{"formula": "AgScHfS4", "sg": "Imma", "xc": "DFT (r2SCAN)", "heat of formation [eV/atom]": -1.62}
{"formula": "CaTaO₂N (calcium tantalum oxynitride)", "sg": "Pmc2₁, #26", "xc": "DFT (r2SCAN)", "fixed-lattice el-ph contribution to dE_g/dT at room temperature [meV/K]": -0.30, "constant-volume zero-point band-gap renormalisation [meV]": -341, "electron-phonon renormalization of the band gap at room temperature (fixed lattice) [meV]": -388}
{"formula": "barium silver hafnium selenide Ba₂Ag₂HfSe₅", "sg": "C2/m, #12", "xc": "r2SCAN+rVV10", "phonon contribution to the Helmholtz free energy (T = 50 K) [meV/atom]": 19, "phonon contribution to the Helmholtz free energy (T = 100 K) [meV/atom]": 11, "phonon contribution to the Helmholtz free energy (T = 200 K) [meV/atom]": -17, "phonon contribution to the Helmholtz free energy (T = 298 K) [meV/atom]": -58, "phonon contribution to the Helmholtz free energy (T = 600 K) [meV/atom]": -227, "phonon contribution to the Helmholtz free energy (T = 1000 K) [meV/atom]": -511}
{"formula": "potassium titanium sulfide K₂TiS₃", "sg": "C2/c, #15", "xc": "r2SCAN+rVV10", "phonon contribution to the Helmholtz free energy (T = 50 K) [meV/atom]": 34, "phonon contribution to the Helmholtz free energy (T = 100 K) [meV/atom]": 29, "phonon contribution to the Helmholtz free energy (T = 200 K) [meV/atom]": 9, "phonon contribution to the Helmholtz free energy (T = 298 K) [meV/atom]": -21, "phonon contribution to the Helmholtz free energy (T = 600 K) [meV/atom]": -156, "phonon contribution to the Helmholtz free energy (T = 1000 K) [meV/atom]": -395}
{"formula": "AgIn₅S₄Se₄", "sg": "P4̄2m, #111", "case": "300 K", "xc": "r2SCAN+rVV10", "frequency at which the normalised accumulated lattice thermal conductivity for 100 nm crystallites reaches 50% [cm^-1]": 39, "frequency at which the normalised accumulated lattice thermal conductivity for 100 nm crystallites reaches 90% [cm^-1]": 81}
{"formula": "TiPdPtAu intermetallic", "sg": "I4̄m2, #119", "xc": "DFT (r2SCAN)", "critical temperature Tc (Coulomb pseudopotential μ* = 0.10) [K]": 0.00, "critical temperature Tc (Coulomb pseudopotential μ* = 0.16) [K]": 0.00}
{"formula": "platinum silicide PtSi₂", "sg": "Pnnm, #58", "xc": "PBEsol+SOC", "Eliashberg coupling constant λ": 0.38, "proportion of the total e-ph coupling strength λ carried by the three lowest-lying branches [%]": 32, "superconducting critical temperature Tc [K]": 0.22, "Tc^aniso [K]": 0.31, "McMillan Tc [K]": 0.27, "Allen–Dynes Tc [K]": 0.28}
{"formula": "Mg₄MnSTe₄", "sg": "I4̄, #82", "xc": "r2SCAN+rVV10 and HSE06", "highest LO frequency of the IR-active modes [cm^-1]": 346}
{"formula": "NaCdPO4", "sg": "Pnma", "case": "at 300 K", "xc": "DFT (r2SCAN)", "cubic force at classical thermal amplitudes (% of harmonic)": 14, "Γ_4ph as a percentage of Γ_total for heat-carrying phonons": 9, "coherence contribution to lattice thermal conductivity in percent": 13}
{"formula": "LiAlSi", "sg": "F-43m", "case": "electrons", "xc": "HSE06+SOC", "S at carrier concentration 1e+18 cm⁻³ and T = 600 K [uV/K]": -324, "S at carrier concentration 1e+19 cm⁻³ and T = 600 K [uV/K]": -323, "S at carrier concentration 1e+20 cm⁻³ and T = 600 K [uV/K]": -147, "S at carrier concentration 1e+21 cm⁻³ and T = 600 K [uV/K]": -50}
{"formula": "ZnSO₄ (zinc sulphate)", "sg": "Cmcm, #63", "experiment": "ZnSO4 (zinkosite, Pnma): refractive index = 1.669 (at 589 nm)", "xc": "DFT (r2SCAN)", "ion-clamped dielectric constant": 2.90, "ionic dielectric constant ε_ion": 6.99, "index of refraction": 1.70, "linear birefringence": 0.028, "normal-incidence reflectance below the band gap": 0.068, "optical polarizability [Å³ per formula unit]": 6.17}
{"formula": "La₅Ru₃Ga₂ intermetallic", "sg": "I2₁3, #199", "xc": "DFT (r2SCAN)", "Eliashberg coupling constant λ": 0.77, "proportion of the total e-ph coupling strength λ carried by the three lowest-lying branches [%]": 10, "superconducting critical temperature Tc [K]": 3.5, "Tc^aniso [K]": 3.7, "McMillan Tc [K]": 3.8, "Allen–Dynes Tc [K]": 3.9}
{"formula": "Hf2TlC", "sg": "P63/mmc", "xc": "PBEsol+SOC", "ħω_max [meV]": 78}
{"formula": "CsRb3Se2", "sg": "Pmc21", "xc": "r2SCAN+rVV10", "per-axis rms displacement of Cs atoms from equilibrium at 0 K [Å]": 0.053, "per-axis rms displacement of Rb atoms from equilibrium at 0 K [Å]": 0.058, "per-axis rms displacement of Se atoms from equilibrium at 0 K [Å]": 0.055}
{"formula": "silver aluminum telluride AgAl₅Te₈", "sg": "P4̄2m, #111", "case": "electrons", "xc": "r2SCAN+SOC", "S at carrier concentration 1e+18 cm⁻³ and T = 300 K [uV/K]": -512, "S at carrier concentration 1e+19 cm⁻³ and T = 300 K [uV/K]": -317, "S at carrier concentration 1e+20 cm⁻³ and T = 300 K [uV/K]": -150, "S at carrier concentration 1e+21 cm⁻³ and T = 300 K [uV/K]": -48}
{"formula": "SrHfO₃ (strontium hafnate)", "sg": "Cmcm, #63", "case": "electrons", "xc": "r2SCAN+SOC", "maximum PF/τ at room temperature [×10¹⁰ W/(m K² s)]": 6.3, "maximum PF/τ at 600 K [×10¹⁰ W/(m K² s)]": 24, "maximum PF/τ at 900 K [×10¹⁰ W/(m K² s)]": 49}